When ordered Al0.625In0.125Ga0.25Te0.25Se0.75 (Pm, no. 6) is calculated with HSE06+D3(BJ) (remark: doubtful: it includes the strain energy of another functional's geometry), the mixing energy relative to In3GaTeSe3 and Al3GaTeSe3 in the R3m structure is -2.401 meV atom⁻¹.